monoclinic O8 P2 Sn1 Sr1 (space group C2/c), at 300 K by r2SCAN meta-GGA -> phonon frequency below which 50% of the heat is carried 55 cm-1, phonon frequency below which 90% of the heat is carried 212 cm-1